Simulation summary

r²SCAN ΔSCF on r²SCAN+rVV10 geometries predicts that a surface Mo atom (bonded to 10 Mo, and to 2 Cl and P of the adsorbate; 0.3 Å above the adsorbate-free surface's top heavy atom) beside reacted PCl3 (split into P (on Mo) and 3 × Cl (on Mo)) on clean (110) surface of molybdenum (coverage 0.89 per nm²) (remark: its lab check passed, but had no case like this; other products may be lower) has a core-level Mo 3d5/2 binding energy (from the Fermi level, calibrated to one measured line) of 228.00 eV, a core-level Mo 3d5/2 binding-energy shift (relative to the substrate's own line) of 0.11 eV, an initial-state part of the Mo 3d5/2 shift (relative to the substrate's own line) of 0.33 eV and a final-state (screening) part of the Mo 3d5/2 shift (relative to the substrate's own line) of -0.22 eV.